DFT results

DFT (PBEsol) predicts that the band of the Si-O stretch of O bonded to Hf and Si (mixed with the Hf-O stretch of O bonded to Hf and Si; one mode per cell) at the reacting site after the step O-H* + Hf(MeCp)2Me(OMe) → O-Hf(MeCp)Me(OMe)* + MeCpH on α-cristobalite SiO2(101) with 4.9 single silanols per nm² (1.6 nm² cell) (remark: the product may have lower forms) has a mean bond length ⟨r⟩ of the stretching bonds of 1.610 Å.